DFT results

Calculations on the aqueous-phase oxidation of Ge(OH)2F-SiH3 (a cluster representing SiGe) at the Ge-Si bond by the HO2⁻ ion (3 further explicit waters, etchant at 1 mol/L, multistep oxidation) with ωB97M-V/SMD//B3LYP-D4 (remark: this method missed its lab check; no saddle was found, so a constrained structure stands in for it) yield an electronic energy of the first transition state relative to the separated reactants (Ge-O forms) of -44.6 kJ/mol.